Crystal, Space group, Case, Theory, Remark, Result
Zr6MnSi2, P31m, "neutral Mn interstitial, 27-atom cell", r2SCAN+rVV10, -, density of states N(E) averaged over approximately EF ± 0.4 eV 0.842 states/eV per atom
Nb2Pt9Au, "P4/mmm, no. 123", "neutral missing Pt atom (site 4 of 4), 24-atom supercell", HSE06 hybrid DFT, -, density of states N(E) averaged over approximately EF ± 0.4 eV 0.322 states/eV per atom
Zr3ZnIn2, "P4/mmm, no. 123", "neutral interstitial O atom, 24-atom supercell", optPBE-vdW, -, density of states N(E) averaged over approximately EF ± 0.4 eV 0.679 states/eV per atom
Hf2Fe2Zn, "P4/mbm, no. 127", "Co incorporated on the Fe sublattice, 1 of 12 replaced", DFT (PBEsol), -, density of states N(E) averaged over approximately EF ± 0.4 eV 0.998 states/eV per atom; spin polarization P close to the Fermi level -1.04 %; largest local spin magnetic moment μ_spin 0.157 μB
Pt8Sb, I4/mmm, -, MS1, -, density of states N(E) averaged over approximately EF ± 0.4 eV 0.934 states/eV per atom
Zr3InN, Cmcm, "neutral In vacancy, 30-atom cell", HISS, -, density of states N(E) averaged over approximately EF ± 0.4 eV 0.437 states/eV per atom
RhNiCu2Al4, "C2, no. 5", "Fe incorporated on the Ni sublattice, 1 of 4 replaced", HSE06 hybrid DFT, -, density of states N(E) averaged over approximately EF ± 0.4 eV 0.253 states/eV per atom; spin polarization P close to the Fermi level -0.97 %; net μ_spin per cell 1.687 μB; largest local spin magnetic moment μ_spin 2.111 μB
Nb9Te16Se2, "Cm, no. 8", distant dopant pair, HSE12, -, density of states N(E) averaged over approximately EF ± 0.4 eV 0.310 states/eV per atom
Ti3Pd5, "P4/mmm, no. 123", "Be incorporated on the Pd sublattice (next to 2 Pd and 8 Ti), Be doping level: 10%", DFT (PBEsol), -, density of states N(E) averaged over approximately EF ± 0.4 eV 0.714 states/eV per atom
TiPd7, "Fm-3m, no. 225", -, DFT (PBEsol), -, density of states N(E) averaged over approximately EF ± 0.4 eV 1.031 states/eV per atom
Ir6CoGa5, "Immm, no. 71", -, r2SCAN meta-GGA, -, density of states N(E) averaged over approximately EF ± 0.4 eV 0.202 states/eV per atom; spin polarization P close to the Fermi level -4.44 %; largest local spin magnetic moment μ_spin 2.038 μB
D022 Pd3In, -, "Sn incorporated on the Pd sublattice (site 2 of 2), 1 of 24 replaced", BEEF-vdW, -, density of states N(E) averaged over approximately EF ± 0.4 eV 0.435 states/eV per atom
Hf3GaC, Cmcm, "neutral Hf interstitial, 30-atom cell", HSE06 hybrid DFT, -, density of states N(E) averaged over approximately EF ± 0.4 eV 0.391 states/eV per atom
Ba2Mg4In3Ga, "P-4m2, no. 115", "neutral missing Mg atom (site 2 of 3), 30-atom supercell", r2SCAN+SOC, "doubtful: the average over energy may be far from the value at the Fermi level itself, and can even change the other way", density of states N(E) averaged over approximately EF ± 0.4 eV 0.523 states/eV per atom
ZrV7C4S4, "Cmc2_1, no. 36", distant dopant pair, r2SCAN meta-GGA, -, density of states N(E) averaged over approximately EF ± 0.4 eV 0.657 states/eV per atom; pair interaction energy (negative = attractive) -0.040 eV
Ge3Si7C2, Cm, "B substituting for C (next to 2 Ge and 2 Si), 1 in 6", HSE06 hybrid DFT, -, density of states N(E) averaged over approximately EF ± 0.4 eV 0.069 states/eV per atom
W3VS7Se, "Pm, no. 6", "neutral missing S atom (site 4 of 7), 24-atom supercell", r2SCAN+D3(BJ), -, density of states N(E) averaged over approximately EF ± 0.4 eV 0.339 states/eV per atom
Na2AgPbCl6, "R3, no. 146", "F incorporated on the Cl sublattice (site 2 of 2), 1 of 24 replaced", r2SCAN+SOC, "doubtful: the cells may differ in a second way, such as a distortion that only some of them made, so their differences needn't come from the stated change", density of states N(E) averaged over approximately EF ± 0.4 eV 0.252 states/eV per atom
UAu2, P6/mmm, "Pt substituting for Au, 1 in 24", rVV10, not the ground state, density of states N(E) averaged over approximately EF ± 0.4 eV 1.551 states/eV per atom; spin polarization P close to the Fermi level 58.16 %; net μ_spin per cell 25.95 μB; largest local spin magnetic moment μ_spin 1.913 μB
ZrTi2MoN2, "P2/m, no. 10", "neutral interstitial H atom, 24-atom supercell", DFT-LDA, -, density of states N(E) averaged over approximately EF ± 0.4 eV 0.477 states/eV per atom
BaAgBi, P-6m2, "neutral Bi vacancy, 24-atom cell", r2SCAN+SOC, -, density of states N(E) averaged over approximately EF ± 0.4 eV 0.309 states/eV per atom
Ru5CoAl6, P4/mmm, -, DFT (PBEsol), -, density of states N(E) averaged over approximately EF ± 0.4 eV 0.708 states/eV per atom
Pt7Cu5, "C2/m, no. 12", -, DFT (PBEsol), -, density of states N(E) averaged over approximately EF ± 0.4 eV 0.908 states/eV per atom; arithmetic mean of the Voigt and Reuss shear moduli 68.34 GPa; E_Hill 186.9 GPa; polycrystalline Poisson's ratio ν (Hill average) 0.368; polycrystalline longitudinal sound velocity 4.381 km/s; transverse sound velocity vt of the polycrystalline aggregate 2.003 km/s
La2Pt2Pd4B, "I4/mmm, no. 139", "Ni incorporated on the Pt sublattice, 1 of 8 replaced", TASK, -, density of states N(E) averaged over approximately EF ± 0.4 eV 0.315 states/eV per atom
ZrTiPd2Cu2Al2, "P-4m2, no. 115", -, LAK, -, density of states N(E) averaged over approximately EF ± 0.4 eV 0.412 states/eV per atom
Ti4GeC2P, "P-6m2, no. 187", "neutral missing Ti atom (site 2 of 2), 32-atom supercell", BEEF-vdW, -, density of states N(E) averaged over approximately EF ± 0.4 eV 0.453 states/eV per atom
C14 HfMn2, "P6_3/mmc, no. 194", "Zr incorporated on the Hf sublattice, 1 of 12 replaced", r2SCAN+rVV10, -, density of states N(E) averaged over approximately EF ± 0.4 eV 0.768 states/eV per atom; spin polarization P close to the Fermi level -25.54 %; net μ_spin per cell 59.02 μB; largest local spin magnetic moment μ_spin 3.264 μB
ZnB2CrO6, "R-3, no. 148", "neutral missing Zn atom, 40-atom supercell", r2SCAN meta-GGA, -, density of states N(E) averaged over approximately EF ± 0.4 eV 0.188 states/eV per atom; spin polarization P close to the Fermi level 99.75 %; net μ_spin per cell 6 μB; largest local spin magnetic moment μ_spin 1.972 μB
Mo2Ir5Pt, "Amm2, no. 38", "neutral Pt on the Ir site (site 3 of 3), 32-atom supercell", DFT (PBEsol), -, density of states N(E) averaged over approximately EF ± 0.4 eV 0.761 states/eV per atom
Pd3Au2Al, "Cmmm, no. 65", -, DFT (PBEsol), -, density of states N(E) averaged over approximately EF ± 0.4 eV 0.302 states/eV per atom
1T-TiSe2, -, "Hf incorporated on the Ti sublattice, Hf doping level: 11.1%", r2SCAN meta-GGA, -, density of states N(E) averaged over approximately EF ± 0.4 eV 0.278 states/eV per atom
Fe5Co2Pd2Ni, "P4/mmm, no. 123", -, BEEF-vdW, -, density of states N(E) averaged over approximately EF ± 0.4 eV 0.862 states/eV per atom; spin polarization P close to the Fermi level -65.66 %; largest local spin magnetic moment μ_spin 2.921 μB